According to r2SCAN meta-GGA, Zr4Cu4In3Ge (P-43m) has a shear modulus μ of 67 GPa and a Young's modulus of 168 GPa.
At the r2SCAN+rVV10, with faces that a learned potential relaxed and DFT didn't level, Ta4AsSe (Pmma) shows a formation energy of a 5 nm nanoparticle from MLIP-relaxed slabs (no DFT relaxation) of -0.318 eV atom⁻¹.
At the r2SCAN+rVV10 level, KSc₃O₅ (Pnma, orthorhombic) shows an average volume per atom of 14 Å³ per atom.
According to r2SCAN meta-GGA, YMg₃N₃ (P6₃/mmc, hexagonal) has a shear modulus μ of 95 GPa and a Young's modulus of 230 GPa.
At the r2SCAN+rVV10 level, a neutral Va_Bi center in NaBiS₂ (P4₁2₁2, tetragonal) shows a ΔM_tot per vacancy of 0.00 μ_B.
According to r2SCAN meta-GGA, CaIr₂Be₂(112) (I4/mmm, tetragonal) has a work function φ of 4.1 eV.
At the r2SCAN meta-GGA level, NaSc₂Ti₆Mo₂N₁₁ (R3̄m, rhombohedral) shows a net magnetization of 0.0 μ_B/atom.
According to r2SCAN meta-GGA, Ni₆PtSi (Fm3̄m, cubic) has a density ρ of 10.63 g/cm^3, a decomposition energy ΔEd (compound minus competing phases) of 50 meV per atom, an atomization energy per atom of 4.98 eV atom⁻¹ and a DOS at the Fermi level of 0.65 per eV per atom.